First-principles data

compound, symmetry, theory, energy of mixing from RbClF and KClF in the I4/mmm structure [meV/atom]
RbKCl2F2, #63, r²SCAN+rVV10, 6.854